First-principles data

Compound  Case  Functional  Remark  Result
fluorinated anatase TiO2(101) at an F density of 10.3 per nm²  reaction Ti(Me2amd)* + F* + H(Me2amd)(g) → Ti(Me2amd)2* + HF(g) (Me2amd = N,N'-dimethylacetamidinate) at a top Ti atom (originally bonded to 4 O and 2 F), 1.16 nm² surface cell  r2SCAN+rVV10  not checked against measurements; a state may be metastable  ΔE_rxn for the ligand-uptake step 0.56 eV
InAlP2 (P-4m2) with Mg on 12.5% of the Al sites (1.4×10²¹ cm⁻³)  ordered alloy, periodic array of neutral dopants, at the undoped r2SCAN lattice, no spin-orbit coupling  LAK on r2SCAN geometries  not checked against measurements  VBM shift upon doping, with host-core alignment 0.070 eV; band-unfolding weight of the VBM state 97 %; Mg character at the top of the valence band 0.5 %; CBM energy of the doped crystal relative to the pristine CBM, after alignment at the host cores 0.086 eV; CBM spectral weight 98 %; Mg contribution to the conduction band minimum 0.6 %
amorphous ternary oxide containing indium and gallium in a mole ratio of 2 to 1  Ga atom (bonded to 4 O; 3.71 Å from the defect) at interstitial H (charge -1; as H on metal; nearest metals In at 1.8 Å, In at 2.0 Å, Ga at 2.7 Å, In at 3.5 Å and In at 3.6 Å)  LAK on r2SCAN geometries  such values missed their lab check; a learned potential made the glass; usually not the lowest form at this charge; includes a lasting rearrangement of the glass  ⁷¹Ga quadrupole coupling C_Q (eQV_zz/h) 16.6 MHz
diffusion of Al along the (20-21)[1-210] symmetric tilt GB in hcp Ru  -  RPBE  the same calculation in r2SCAN missed its lab check  migration barrier of the Al_Ru–V_Ru complex in the [1-210] direction 1.11 eV; migration barrier of the Al_Ru–V_Ru complex in the [10-1-4] direction 2.46 eV